First-principles data

We ran r2SCAN meta-GGA on PbHgKCs [Ama2] and found that its bulk modulus K is 12 GPa.

We ran r²SCAN+rVV10 on SrPdAl2 [P21/m] and found that its calculated band gap is 0.0 eV.

When TiSn3S8 [R-3m] (+1% biaxial strain in the (11-20) plane) is calculated with r2SCAN meta-GGA, the strain perpendicular to the (11-20) plane is -0.534 %.

When Y6In2N [Fm-3m] is calculated with r2SCAN meta-GGA, the lowest q = 0 optical phonon frequency ν_opt (minus sign if imaginary) is 57.22 1/cm.

We ran HSE12s on CrPt3Se8 [C2/m] and found that its calculated band gap is 0.0 eV.

We ran LAK on Sr2Pt4Si3 [I-4m2] (-3% biaxial strain in the (100) plane) and found that its atomic volume is 20 Å³/atom.

When GaAlPBi [Pmn21] is calculated with rev-vdW-DF2, the E_form is -0.1 eV atom⁻¹.

When Cu3Cr [Pm-3m] (using the CrIr3 cell parameters) is calculated with BLYP, the density of electronic states g(E) within roughly 0.2 eV on either side of the Fermi level is 0.467 states/eV per atom, the Fermi-surface average of vF is 5.271 10⁵ m/s, the spin polarization P close to the Fermi level is -12.45 % and the largest local magnetic moment (spin contribution) is 3.663 μB.